HSE03 gives a 2D sheet of GeBi2Te4 (space group R-3m) (1 layer thick) a computed smallest direct gap of 1.303 eV. In the lab, bulk GeBi2Te4 (trigonal, R-3m) shows a band gap of 0.19 eV. HSE06@PBE predicts that the (0001) surface of tin(IV) oxide (SnO2) (space group P3221) (10.6 Å thick) has a computed smallest direct gap of 3.310 eV. In experiments on bulk SnO2 (rutile, P42/mnm), the band gap is 3.7 eV (0 K). LAK gives cubic scandium(III) nitride a computed smallest direct gap of 1.528 eV. When it is measured, the smallest direct gap is 2.1 eV (rock-salt). HSE06@PBE predicts that CdAs (cadmium arsenide) (space group Pbca) has a computed smallest direct gap of 0.859 eV.